Computed values

## a-SiO2 (4.1 OH/nm²), full inhibitor layer of p-toluidine (bound by toluidine + OH* → C7H8N* + H2O), 1.45 nm² surface unit cell, packing density 3.4 molecules/nm²
r2SCAN+rVV10 results
remark: one patch of a glass that a learned potential made; the full layer is unfavourable at 200 °C and 100 Pa; the slab has a lower form; this layer may not form
average N-Si bond length to the surface: 1.70 Å
Bader charge of the largest adsorbed moiety of a molecule, averaged over the molecules: -0.78 e
dipole moment change per cell with respect to the uninhibited surface (positive end outward = positive): 0.56 e Å